intermetallic Zr2Cu2In (P4/mbm, #127) by DFT-r2SCAN → intensity reflection coefficient at 450 nm 50 %, intensity reflection coefficient at 550 nm 55 %, intensity reflection coefficient at 633 nm 53 %, intensity reflection coefficient at 650 nm 52 %
intermetallic Ca3Sn (P63/m, #176) by DFT-r2SCAN → mean atoms-in-molecules (AIM) charge on Ca 1.15 e, mean atoms-in-molecules (AIM) charge on Sn -2.73 e
Ag2Cu2TeO6 (C2/m, #12) by DFT-HSE06 → size of the largest magnetic moment inside any copper atomic sphere 0.74 μ_B, size of the largest magnetic moment inside any oxygen atomic sphere 0.11 μ_B
rubidium osmium fluoride RbOsF8 (P4/nmm, #129) by r2SCAN shifted to the HSE06 gap → refractive index n (λ → ∞) 1.70, electronic contribution to the dielectric constant 2.90, n(589 nm) 1.74, double refraction at long wavelengths 0.040, birefringence value (Δn) at λ = 589 nm 0.027, ν_d 21
intermetallic PaSc2Co2 (Immm, #71) by DFT-r2SCAN → volume 18 Å³/atom
C16H10ClNO2 (P-1, #2) by DFT-HSE06 → theoretical min. direct gap 3.37 eV, theoretical SOC-corrected band gap 3.35 eV
LaRhGa (P4/nmm) by DFT-r2SCAN → perceptual lightness L* 78, a* -2, CIELAB b* (+ yellow, − blue) 3, chroma C* 3
NaLu(CO3)2 (C2/c, #15) by DFT-r2SCAN → electron m* at 5° relative to [101] 1.1 m_0, electron effective mass along the b axis 1.1 m_0, electron m* at 10° relative to [10−1] 2.5 m_0
zinc iron rhodium oxide Zn2FeRh3O8 (R-3m, #166) by r2SCAN+U shifted to the HSE06 gap → refractive index n (λ → ∞) 2.40, electronic contribution to the dielectric constant 5.74, n(589 nm) 2.54, double refraction at long wavelengths 0.024, birefringence value (Δn) at λ = 589 nm 0.006, ν_d 11
holmium silver telluride HoAgTe2 (P-421m, #113) by r2SCAN+rVV10 → centre of gravity of the occupied Te 5p states with respect to the top of the valence band -2.65 eV
calcium tin arsenide Ca2SnAs2 (P4/mbm, #127) by r2SCAN+rVV10 → perceptual lightness L* 69, a* 2, CIELAB b* (+ yellow, − blue) -7, chroma C* 7
thallium zinc palladium fluoride TlZnPdF6 (Imma, #74) by DFT-r2SCAN → hole effective mass along b 1.0 m_0, m_h* along a 23 m_0
TlSO2Br (Pmmn, #59) by r2SCAN+rVV10 → electron effective mass m_e* along the a direction 0.35 m_0, electron effective mass along the b axis 3.7 m_0, m_e* along c 4.5 m_0
indium molybdenum oxide In6MoO12 (R-3, #148) by DFT-r2SCAN → volume 12 Å³/atom
intermetallic InGaSn5 (P4/mmm, #123) by DFT-r2SCAN → width of the photon-energy range with hyperbolic dispersion 0.00 eV, average interband ε₂ between 800 and 2500 nm 92
CaAgO2 (Cmme) by DFT-r2SCAN → g(E_F) 0.18 per eV per atom
Nb3Ru3Ge2Si (P31m) by DFT-r2SCAN → g(E_F) 0.62 per eV per atom
strontium silver tungsten oxide SrAgW2O8 (P-1, #2) by DFT-r2SCAN → m_e* at 4° from b 1.4 m_0, effective mass of electrons at an angle of 19° to the normal of the (100) plane 11 m_0, m_e* at 12° from the ab-plane normal 32 m_0
niobium molybdenum telluride NbMoTe4 (Pm, #6) by r2SCAN+rVV10 → d_NN(Mo–Te) 2.72 Å, d_NN(Nb–Te) 2.77 Å
Ta3SiN4 (Pm-3m, #221) by DFT-r2SCAN → mean atoms-in-molecules (AIM) charge on Ta 2.03 e, mean atoms-in-molecules (AIM) charge on Si 1.47 e, mean atoms-in-molecules (AIM) charge on N -1.89 e
intermetallic Mg3Pd2PtZn3 (P-62m, #189) by DFT-r2SCAN → imaginary part of the interband dielectric function at 3 eV 10, imaginary part of the interband dielectric function at 5 eV 5.2
RbTmP4O12 (P21/c, #14) by DFT-HSE06 (remark: 4f levels left out) → theoretical min. direct gap 7.59 eV
lithium thallium copper telluride LiTl2CuTe2 (Ibam, #72) by r2SCAN+rVV10 → volume 27 Å³/atom
AgHfSi2O7 (C2, #5) by DFT-r2SCAN → theoretical min. direct gap 0.89 eV, theoretical SOC-corrected band gap 0.76 eV
tantalum antimonide TaSb (P4/nmm, #129) by r2SCAN+rVV10 → mean atoms-in-molecules (AIM) charge on Ta 0.63 e, mean atoms-in-molecules (AIM) charge on Sb -0.63 e
SrEu2SbBr3 (P4/mmm, #123) by DFT-HSE06 → theoretical min. direct gap 1.18 eV
C13H20BrNO4 (P-1) by r2SCAN+rVV10 → E_hull 176 meV/atom, E_coh 4.53 eV/atom, density 1.62 g/cm3
intermetallic Ca2MgAg2 (P4/mbm, #127) by DFT-r2SCAN → shortest Ag–Ag distance 2.83 Å, d_NN(Ca–Ag) 3.05 Å, d_NN(Mg–Ag) 3.09 Å
Bi2AmO4Br (P4/mmm, #123) by DFT-r2SCAN → net magnetic moment μ 0.0 μB/atom
Lu2CoB6 (Pbam) by DFT-r2SCAN → g(E_F) 0.21 per eV per atom
uranium iron silicide U3Fe2Si7 (Cmmm, #65) by DFT-r2SCAN → absolute value of the spin moment μ_S at the Fe site (SOC included) 0.01 μ_B
intermetallic LaPd3Au9 (C2/m, #12) by DFT-r2SCAN → volume 19 Å³/atom